First-principles data

Sr2Cu2O5 (Pbam, #55); DFT-r2SCAN; average volume per atom 12 Å³/atom
Hf2O (P-3m1, #164); DFT-r2SCAN; average volume per atom 15 Å³/atom